DFT results

Formula; Functional; Remark; Result
Nb₃Mo/SiO₂ interface; DFT (r2SCAN); a learned potential made the glass; "effective work function (EWF) 3.942 eV; separated-electrode WF 3.849 eV"
crystalline Re₃Zn/HfO₂ interface, with 2 O/nm² at the interface; DFT (r2SCAN); "a learned potential made the glass; this method failed its lab check"; effective work function (EWF) 4.432 eV
largely disordered HfNi/HfO₂ interface, with 7 O/nm² at the interface; DFT (r2SCAN); "a learned potential made the glass; this method failed its lab check"; effective work function (EWF) 3.729 eV
Ti₃Tl/ZrO₂ interface; DFT (r2SCAN); "a learned potential made the glass; this method failed a lab check: effective work function on HfO₂"; effective work function (EWF) 3.774 eV
BaCr on amorphous HfO2; DFT (r2SCAN); "a learned potential made the glass; this method failed a lab check: effective work function on HfO₂"; effective work function (EWF) 3.293 eV
Sb₃Pt/Al₂O₃ interface; DFT (r2SCAN); "a learned potential made the glass; this method failed a lab check: effective work function on HfO₂"; effective work function (EWF) 4.696 eV
largely disordered AlY/HfO₂ interface, with 4.5 O/nm² at the interface; DFT (r2SCAN); "a learned potential made the glass; this method failed its lab check"; effective work function (EWF) 3.357 eV
crystalline Rh3Hf on amorphous HfO2 with 2 O/nm² between them; DFT (r2SCAN); "a learned potential made the glass; this method failed its lab check"; effective work function (EWF) 4.503 eV
CrNi/HfSiO₄ interface; DFT (r2SCAN); "a learned potential made the glass; this method failed a lab check: effective work function on HfO₂"; effective work function (EWF) 4.534 eV
largely disordered HfTl/ZrO₂ interface, with 4.5 O/nm² at the interface; DFT (r2SCAN); "a learned potential made the glass; this method failed its lab check"; effective work function (EWF) 3.596 eV
crystalline Mo3HfC4 on amorphous HfO2 with 4.5 O/nm² between them; DFT (r2SCAN); "a learned potential made the glass; this method failed its lab check"; effective work function (EWF) 4.212 eV
largely disordered Al₃Ti/HfO₂ interface, with 7 O/nm² at the interface; DFT (r2SCAN); "a learned potential made the glass; this method failed its lab check"; effective work function (EWF) 3.546 eV
Mo₃Ir/SiO₂ interface; DFT (r2SCAN); a learned potential made the glass; "effective work function (EWF) 4.266 eV; separated-electrode WF 4.201 eV"
Ni₃Zn/HfSiO₄ interface; DFT (r2SCAN); "a learned potential made the glass; this method failed a lab check: effective work function on HfO₂"; effective work function (EWF) 4.354 eV
Cu₃Hf/HfO₂ interface; DFT (r2SCAN); "a learned potential made the glass; this method failed a lab check: effective work function on HfO₂"; effective work function (EWF) 3.750 eV
CdLu on amorphous ZrO2; DFT (r2SCAN); "a learned potential made the glass; this method failed a lab check: effective work function on HfO₂"; effective work function (EWF) 3.570 eV
PbTa/HfSiO₄ interface; DFT (r2SCAN); "a learned potential made the glass; this method failed a lab check: effective work function on HfO₂"; effective work function (EWF) 4.406 eV
crystalline Ta₃HfC₄/ZrO₂ interface, with 2 O/nm² at the interface; DFT (r2SCAN); "a learned potential made the glass; this method failed its lab check"; effective work function (EWF) 4.345 eV
crystalline Ru/HfO₂ interface, with 7 O/nm² at the interface; DFT (r2SCAN); "a learned potential made the glass; this method failed its lab check"; effective work function (EWF) 5.435 eV
crystalline Ti₃ZrN₄/HfO₂ interface, with 7 O/nm² at the interface; DFT (r2SCAN); "a learned potential made the glass; this method failed its lab check"; effective work function (EWF) 5.287 eV
crystalline MoWC₂/HfO₂ interface; DFT (r2SCAN); "a learned potential made the glass; this method failed its lab check"; effective work function (EWF) 4.292 eV
largely disordered Tl/HfSiO₄ interface, with 2 O/nm² at the interface; DFT (r2SCAN); "a learned potential made the glass; this method failed its lab check"; effective work function (EWF) 4.900 eV
crystalline Cd on amorphous Al2O3; DFT (r2SCAN); "a learned potential made the glass; this method failed its lab check"; effective work function (EWF) 4.047 eV
Tl₃In/HfO₂ interface; DFT (r2SCAN); "a learned potential made the glass; this method failed a lab check: effective work function on HfO₂"; effective work function (EWF) 3.840 eV